Computed values

Crystal	Symmetry	Functional	Remark	Formation energy per atom [eV/atom]
rhombohedral RbLi2BiCl6	#148	BLYP+D3(BJ)	doubtful: it includes the strain energy of another functional's geometry	-1.84
rhombohedral CaRuO3	#167	r²SCAN	doubtful	-2.05